GGA-PBEsol gives monoclinic ZrHfSi2 (010) (P21/m) (3.8 Å thick) a computed VBM–CBM gap of 0.00 eV. r²SCAN gives monoclinic CoCu (001) (P2/m) (6.1 Å thick) a computed VBM–CBM gap of 0.00 eV.